## Hf2BeB3 (space group Fmmm)
r2SCAN meta-GGA results
crystallographic density D$_{x}$: 10.49 g/cm³
energy relative to competing phases: 7 meV/atom
atomization energy per atom: 6.73 eV atom⁻¹
density of states at the Fermi energy: 0.20 per eV per atom

## Os$_{3}$Sc$_{2}$Si (space group P6$_{3}$/mmc)
Meep, on r²SCAN results
polarization extinction ratio (PER) of the wire grid at 365 nm: 32.5 dB
TM transmittance of the wire-grid polarizer at 365 nm: 66 %

## Br$_{5}$InSn$_{2}$ (114) (space group I4/mcm)
r²SCAN+rVV10 results
surface energy γ: 0.2 J/m²

## AlAsGe$_{2}$Si$_{2}$ (space group P3m1)
HSE06 hybrid DFT results
calculated E$_{g}$ (direct): 1.74 eV

## La3RuN4F (space group I4/mcm), (213) surface
r²SCAN+rVV10 results
surface energy γ: 1.2 J/m²

## Sc2CoBe3 (space group R-3m)
r2SCAN meta-GGA results
formation energy from the elements: -0.2 eV atom⁻¹

## O$_{8}$Sn$_{3}$Zr (space group P2/m)
r2SCAN meta-GGA results
shear modulus G: 98 GPa
elastic modulus (E): 254 GPa

## AlS (space group P6$_{3}$/mmc)
HSE06+D3 results
calculated E$_{g}$ (direct): 3.11 eV
crystallographic density D$_{x}$: 2.35 g/cm³
energy relative to competing phases: 77 meV/atom

## Pt$_{3}$Sb$_{4}$Zr$_{3}$ (space group I$\bar{4}$3d)
r2SCAN meta-GGA results
high-frequency dielectric constant: 26.37
wavenumber of the lowest optical phonon at the Γ point: 65 cm-1
highest Γ-point phonon frequency including LO–TO splitting: 212 cm-1

## hexagonal NTa$_{2}$ (10$\bar{1}$0) (space group P$\bar{3}$1m)
r2SCAN meta-GGA results
surface energy γ: 3.0 J/m²

## C49 Si$_{2}$Ti (130) (space group Cmcm)
r²SCAN+rVV10 results
surface energy γ: 2.0 J/m²

## CuNiO$_{2}$ (space group C2/m)
r²SCAN+U results
bulk modulus B: 175 GPa

## AsNa$_{2}$S$_{3}$SbSe (space group P1)
r2SCAN meta-GGA results
electronic part of the relative permittivity at the r²SCAN level: 7.06

## BaBiKO$_{7}$U (space group P2$_{1}$/m)
HSE06 hybrid DFT results
calculated energy gap: 3.1 eV

## Al$_{6}$Ca$_{6}$Ga$_{6}$Hf$_{6}$La$_{6}$O$_{48}$SbSc (space group R$\bar{3}$)
TASK results
calculated energy gap: 3.2 eV

## SrTe$_{4}$Y$_{3}$ (space group R$\bar{3}$m)
r2SCAN meta-GGA results
reflectance difference between polarizations at 555 nm: 2 points

## O$_{12}$PbSnTi$_{2}$W$_{2}$ (space group Pc)
r2SCAN meta-GGA results
cell volume per atom: 12 Å^3/atom

## Cl$_{6}$KV (space group C2/c)
a fit to the RPA's screening (on r²SCAN's bands) results
inverse screening length: 1.22 Å⁻¹

## AgNpO4 (space group P21/c)
r2SCAN meta-GGA results
shear modulus G: 17 GPa
elastic modulus (E): 48 GPa

## CaMn4O5 (space group I4/m)
r²SCAN+U, Reuss's bound at 300 K results
B$_{Reuss}$ at 300 K at the r2SCAN+U level: 140.2 GPa

## Bi2PoO2 (space group I4/mmm)
r2SCAN meta-GGA results
formation energy from the elements: -0.9 eV atom⁻¹

## CaGeIn$_{2}$N$_{4}$ (space group I$\bar{4}$2m)
r2SCAN meta-GGA results
formation energy from the elements: -0.4 eV atom⁻¹

## PaTe$_{5}$ (space group Cmcm)
vdW-DF-cx results
crystallographic density D$_{x}$: 7.92 g/cm³
density of states at the Fermi energy: 0.664 per eV per atom

## CHf$_{3}$KN$_{4}$Y (space group P6$_{3}$mc)
HSE06 hybrid DFT results
calculated energy gap: 1.3 eV